First-principles data

## S1 Sc2 in P4/nmm, tetragonal, (100) biaxial strain, ε = +0.75%
r²SCAN results
lattice parameter c: 9.244 angstrom
ρ$_{calc}$: 3.262 g/cm³
mean nearest-neighbor separation: 2.553 angstrom
shortest center-to-vertex distance in the Sc coordination polyhedron: 2.543 angstrom
largest Sc–ligand distance in the first coordination shell: 2.597 angstrom
lattice strain perpendicular to the (100) planes: -0.572 %

## Ti5VNiPd in Pmm2
rVV10 results
DOS within ~0.2 eV of E$_F$: 1.167 states/eV per atom

## Co3 Pt1 Ru2 Ta2 in C2/m, monoclinic
PET-OMat-S (machine-learned potential) results
lowest optical-branch frequency at the BZ center (negative for an imaginary mode): 67.28 cm⁻¹

## Cu2 Si1 in Fm$\bar{3}$m, cubic
r²SCAN results
formation energy: 0.1 eV atom⁻¹